{"compound": "S8SnTa2W", "space_group": "P1", "method": "DFT-LDA", "DOS within ~0.4 eV of E_F [states/eV per atom]": 0.384}
{"compound": "AgGeYb", "space_group": "P-62m", "method": "MACE-MPA-0 (machine-learned potential)", "Voigt–Reuss–Hill shear modulus [GPa]": 31.30, "Young's modulus (Voigt–Reuss–Hill average) [GPa]": 80.20, "second-order elastic constant C11 [GPa]": 100.2, "second-order elastic constant C12 [GPa]": 35.40, "second-order elastic constant C13 [GPa]": 49.79, "second-order elastic constant C33 [GPa]": 80.04, "experimental value": "C11 61.8 GPa (ZrNiAl type, single crystal, 4.2 K, ultrasonic phase comparison), C33 39.7 GPa (ZrNiAl type, single crystal, 4.2 K, ultrasonic phase comparison)"}
{"compound": "SrTa4O11", "space_group": "P6322", "system": "Si substituting for O (site 3 of 3), 1 in 22", "method": "MACE-MPA-0 (machine-learned potential)", "substitution energy [eV]": 7.6}
{"compound": "NbRhRuSc", "space_group": "F-43m", "method": "GGA-PBEsol", "bulk modulus B [GPa]": 201}
{"compound": "Cl6K2LiSc", "space_group": "I4/m", "method": "GGA-PBEsol", "remark": "doubtful", "electron effective mass m* [m_e]": 2.85}
{"compound": "CuF4Sr", "space_group": "I4/mcm", "system": "point defect Cr_{Cu}, 1/4 substitution", "method": "DD-RSH-CAM", "remark": "doubtful", "theoretical widest gap in the density of states around E_F [eV]": 7.894}
{"compound": "Ba3O9SrTa2", "space_group": "P-3m1", "method": "HSE", "theoretical widest gap in the density of states around E_F [eV]": 4.939, "theoretical HOMO-LUMO energy gap ΔE_HL [eV]": 4.939}
{"compound": "Ca2Sr2Zn3", "space_group": "R-3m", "method": "optPBE-vdW", "E_f [eV/atom]": -0.2}
{"compound": "Al3Co2Cu4Pt", "space_group": "P3m1", "system": "neutral point defect Cu_{Co} (11-fold site), 30-atom supercell", "method": "PBEsol+DMFT", "largest screened d-shell local moment in the paramagnetic phase [μ_B]": 0.859, "largest instantaneous d-shell moment m_inst [μ_B]": 1.548}
{"compound": "C3Lu7NY", "space_group": "Cm", "method": "HSE", "DOS within ~0.4 eV of E_F [states/eV per atom]": 0.351, "ΔH_mix relative to Y8C3N (R-3m) and Lu8C3N (R-3m) [meV atom⁻¹]": 1.002}
{"compound": "Mg7Sc", "space_group": "Fm-3m", "system": "neutral point defect V_{Sc}, 64-atom supercell, Sc-rich conditions", "method": "r²SCAN-L", "remark": "doubtful: it includes the strain energy of another functional's geometry", "formation energy E_f [eV]": 1.1}
{"compound": "AlInZr6", "space_group": "Pm-3", "system": "neutral point defect Al_{In}, 32-atom supercell, elemental reference states", "method": "rMS-RPBEl", "remark": "doubtful: it includes the strain energy of another functional's geometry", "formation energy E_f [eV]": 0.1}
{"compound": "Co3GeSc4", "space_group": "P4/mmm", "method": "r²SCAN", "net magnetization [μB/atom]": 0.2}
{"compound": "cubic palladium diselenide", "system": "point defect Mn_{Pd}, 1/8 substitution", "method": "HSE", "remark": "doubtful: it includes the strain energy of another functional's geometry", "substitution energy [eV]": 1.4}
{"compound": "GeO8SiSn2", "space_group": "C2", "system": "point defect Sb_{Sn}, 1/4 substitution", "method": "r²SCAN", "total spin magnetic moment of the cell [μ_B]": 1, "largest local magnetic moment (spin contribution) [μ_B]": 0.229}
{"compound": "Au2Ca4Ge(10-11) surface", "space_group": "R-3m", "system": "12.9 Å thick film", "method": "v2-sregTM", "DOS within ~0.2 eV of E_F [states/eV per atom]": 0.438}
{"compound": "TiSe5", "space_group": "Cmcm", "system": "Bi substituting for Se (3-fold site), 3.33% Bi", "method": "DFT-LDA", "remark": "doubtful", "total spin magnetic moment of the cell [μ_B]": 0.000, "largest local magnetic moment (spin contribution) [μ_B]": 0.000}
{"compound": "Mg3YLu3Co2", "space_group": "Pm", "method": "r²SCAN", "DOS within ~0.4 eV of E_F [states/eV per atom]": 0.793, "ΔH_mix relative to Mg3Y4Co2 (P2/m) and Mg3Lu4Co2 (P2/m) [meV atom⁻¹]": 5.806}
{"compound": "Li4Mg4Bi3As", "space_group": "P-43m", "method": "GGA-PBEsol", "electron effective mass m* [m_e]": 0.06}
{"compound": "NiAu2Sn4", "space_group": "C2/m", "method": "PET-OMat-S (machine-learned potential)", "V/N [A^3/atom]": 23}
{"compound": "SiGe", "space_group": "R3", "method": "GGA-PBEsol", "DOS within ~0.4 eV of E_F [states/eV per atom]": 0.203}
{"compound": "CaPdZn11", "space_group": "P-1", "system": "neutral point defect V_{Zn} (site 6 of 7), 26-atom supercell, elemental reference states", "method": "PET-OMAD-S (machine-learned potential)", "formation energy E_f [eV]": 1.0}
{"compound": "VCo2NiSi5", "space_group": "Imm2", "system": "(100) surface, 5.6 Å film", "method": "GGA-PBEsol", "DOS within ~0.2 eV of E_F [states/eV per atom]": 0.562}
{"compound": "MgScPd4Sn2", "space_group": "R-3m", "system": "(11-20) surface, 11.4 Å film", "method": "GGA-PBEsol", "WF [eV]": 4.2}